Simulation summary

CaPtAl3 (space group I4mm), (100) surface by DFT (r2SCAN) → work function 4.0 eV
Hf6NZr3 (space group P63/mcm, no. 193), (10-10) surface by DFT (r2SCAN) → work function 3.1 eV
B2MnW2 (space group P4/mbm, no. 127), (201) surface by DFT (r2SCAN) → work function 4.8 eV
Ge2ZnZr (space group P4/nmm, no. 129), (113) surface by DFT (r2SCAN) → work function 4.3 eV
Cu3Dy4Ga (space group Im-3m, no. 229), (211) surface by DFT (r2SCAN) → work function 3.1 eV
Co3Si5Zr2 (space group Ibam, no. 72), (010) surface by DFT (r2SCAN) → work function 4.2 eV
Ni4PdZr (space group F-43m, no. 216), (110) surface by DFT (r2SCAN) → work function 4.2 eV
MnRu3 (space group P63/mmc, no. 194), (20-21) surface by DFT (r2SCAN) → work function 4.7 eV